Computed values

HgCd4S3Se2 (space group Imm2, orthorhombic) / WC (remark: doubtful: it includes the strain energy of another functional's geometry) / heat of formation -0.51 eV atom⁻¹